rSCAN gives Ga<sub>3</sub>AlN<sub>4</sub> (P-43m) (remark: doubtful: it includes the strain energy of another functional's geometry) an energy of mixing from GaN and AlN in the F-43m structure of 0.747 meV/atom.

LDA predicts that GaAl<sub>3</sub>N<sub>4</sub> (P-43m) has an energy of mixing from GaN and AlN in the F-43m structure of 0.560 meV/atom.

LDA (VWN) predicts that CuAu-ordered GaAlN<sub>2</sub> (remark: doubtful: it includes the strain energy of another functional's geometry) has an energy of mixing from GaN and AlN in the F-43m structure of 0.894 meV/atom.